First-principles data

With r²SCAN, we obtain for Pb2Pt (space group P31m) (remark: doubtful) a calculated density of 12.92 g/cc.

Calculations on AlCN2Nb2 (space group I4mm) with r²SCAN yield a formation enthalpy of -1.00 eV per atom.

With TPSS, we obtain for ordered Hf0.5Ti0.5S2 (space group Cmmm) (remark: doubtful: it includes the strain energy of another functional's geometry) a formation enthalpy of -1.33 eV per atom.

With PW91, we obtain for Si2SrTi (space group Pmc21) an electronic DOS in a window of about ±0.2 eV centered on the Fermi energy of 0.849 states/eV per atom.